Simulation summary

(100) CuSn2 surface (space group Pnma, #62), thickness t = 8.0 Å
functional: r2SCAN meta-GGA
mean nearest-neighbour distance: 2.649 Å
slab thickness d between the centres of the outermost atoms: 6.700 Å
minimum atomic pair distance r_min: 2.573 Å

(100) CaRh2GaSi surface (space group P4/nmm, #129), thickness t = 4.1 Å
functional: r2SCAN meta-GGA
mean nearest-neighbour distance: 2.462 Å
slab thickness d between the centres of the outermost atoms: 1.987 Å
minimum atomic pair distance r_min: 2.305 Å

(100) Pt4Pd4Bi surface (space group I4/mmm, #139), thickness t = 16.9 Å
functional: r2SCAN meta-GGA
mean nearest-neighbour distance: 2.745 Å
slab thickness d between the centres of the outermost atoms: 15.47 Å
minimum atomic pair distance r_min: 2.693 Å

(001) Mg2YGa4 surface (space group C2/c, #15), thickness t = 14.4 Å
functional: DFT (PBEsol)
mean nearest-neighbour distance: 2.629 Å
slab thickness d between the centres of the outermost atoms: 13.61 Å
minimum atomic pair distance r_min: 2.439 Å

(100) SrAg4 surface (space group I4/mmm, #139), thickness t = 4.3 Å
functional: r2SCAN meta-GGA
mean nearest-neighbour distance: 2.866 Å
slab thickness d between the centres of the outermost atoms: 2.809 Å
minimum atomic pair distance r_min: 2.741 Å

(001) Sc5TiIn6 surface (space group Immm, #71), thickness t = 6.6 Å
functional: r2SCAN meta-GGA
mean nearest-neighbour distance: 3.093 Å
slab thickness d between the centres of the outermost atoms: 4.563 Å
minimum atomic pair distance r_min: 3.057 Å

WMoS2Se2 (space group C2/m, #12), atomically thin sheet, 2-layer slab
functional: HSE06+D3
mean nearest-neighbour distance: 2.428 Å
thickness d from the bottommost to the topmost atom: 9.915 Å
average interlayer spacing: 6.757 Å

(100) LuFeO3 orthoferrite surface, thickness t = 11.0 Å
functional: HSE06 hybrid DFT
mean nearest-neighbour distance: 2.002 Å
slab thickness d between the centres of the outermost atoms: 9.987 Å
minimum atomic pair distance r_min: 1.878 Å

(110) Hf3Zn2In surface (space group P4/mmm, #123), thickness t = 8.5 Å
functional: r2SCAN meta-GGA
mean nearest-neighbour distance: 2.857 Å
slab thickness d between the centres of the outermost atoms: 6.713 Å
minimum atomic pair distance r_min: 2.793 Å

(100) Nb3Si2 surface (space group P4/mbm, #127), thickness t = 13.4 Å
functional: r2SCAN meta-GGA
mean nearest-neighbour distance: 2.533 Å
slab thickness d between the centres of the outermost atoms: 11.93 Å
minimum atomic pair distance r_min: 2.420 Å

(100) WCo2Ni surface (space group I-4m2, #119), thickness t = 7.1 Å
functional: r2SCAN meta-GGA
mean nearest-neighbour distance: 2.481 Å
slab thickness d between the centres of the outermost atoms: 5.639 Å
minimum atomic pair distance r_min: 2.453 Å

(101) Zr4CuAs surface (space group P4/mcc, #124), thickness t = 8.3 Å
functional: r2SCAN meta-GGA
mean nearest-neighbour distance: 2.712 Å
slab thickness d between the centres of the outermost atoms: 6.904 Å
minimum atomic pair distance r_min: 2.590 Å

WOF3 (space group Cmcm), sheet, 1 layer
functional: r²SCAN+rVV10
mean nearest-neighbour distance: 1.889 Å
thickness d from the bottommost to the topmost atom: 3.641 Å
a-axis lattice constant: 5.495 Å
cell length b: 5.531 Å

ZrTiAs2 (space group P-3m1), (11-20) surface, 3.7 Å film
functional: DFT (PBEsol)
mean nearest-neighbour distance: 2.532 Å
slab thickness d between the centres of the outermost atoms: 2.609 Å
minimum atomic pair distance r_min: 2.475 Å

(100) Ag2Al surface (space group P4/nmm, #129), thickness t = 8.6 Å
functional: r2SCAN meta-GGA
mean nearest-neighbour distance: 2.762 Å
slab thickness d between the centres of the outermost atoms: 6.947 Å
minimum atomic pair distance r_min: 2.732 Å

(110) CoPtCu surface (space group I4mm, #107), thickness t = 11.3 Å
functional: DFT (PBEsol)
mean nearest-neighbour distance: 2.470 Å
slab thickness d between the centres of the outermost atoms: 9.469 Å
minimum atomic pair distance r_min: 2.399 Å